First-principles data

berthierite (FeSb2S4) (space group No. 62); r²SCAN, with HSE06's ε∞; highest optical phonon frequency for q → 0 including the nonanalytic term 354 1/cm; static birefringence 3.78